Calculated properties

At the r2SCAN level, an unsaturated bond on a Ge atom bonded to three other Ge atoms, close to the interface of GeO2 on Ge(001) (1.5 Å into the Ge from interface 2, total charge 0, reaction: Ge• + H2O → Ge-OH + H) (remark: one path at one site in one model; the end is hardly a minimum; not checked against measurements) shows a reaction energy of 1.62 eV.

According to HSE06, a threefold-coordinated N with a dangling bond (bonded to two Si and one Ga) near Si3N4/Al0.25Ga0.75N interfaces on polar Al0.25Ga0.75N faces (1.4 Å into the amorphous Si3N4 from interface 1, the metal face, (0001), of Al0.25Ga0.75N against Si3N4, total charge 0, reaction: N-H → bare N + H on a nearby anion) (remark: one path at one site in one model; not checked against measurements) has a reaction energy of 0.98 eV.

According to r2SCAN+rVV10, oxygen vacancy (V_O) in the vicinity of the SiO2/Si(001) interface (0.0 Å into the Si from interface 1, total charge 0, reaction: Si-Si + NH3 → Si-NH2 + H-Si) (remark: one path at one site in one model; the bonds that change differ from those named; may include a change elsewhere in the stack; not checked against measurements) has a reaction energy of 0.60 eV.

At the r2SCAN+rVV10 level, a threefold-coordinated Ga atom with one dangling bond and three N neighbours, near the interface between SiO2 and the polar faces of Al0.25Ga0.75N (0.6 Å into the Al0.25Ga0.75N from interface 1, the metal face, (0001), of Al0.25Ga0.75N against SiO2, total charge 0, reaction: among the atoms of Ga-H + HCl, a step that breaks Ga-O, Ga-H and Cl-H and forms Al-Cl and H-H) (remark: one path at one site in one model; an end point may not be fully relaxed; may include a change elsewhere in the stack; the path dips below its end; not checked against measurements) shows a reaction energy of -1.21 eV.